Computed values

When [Ce(C₃H₂O₄)₂(H₂O)₄] in aqueous solution (square antiprismatic, singlet, ligand bound by 4 carboxyl O; ligand, in any protonation state: malonate) is calculated with ωB97M-V/SMD//B3LYP-D4 with no outer waters, the min. WBI, Ce–O(ligand carboxyl) is 0.72, the largest Wiberg index of the Ce–O bonds to carboxyl donor atoms is 0.73, the lowest Ce–OH2 Wiberg bond index is 0.32 and the maximum cerium–water bond order (Wiberg) is 0.35.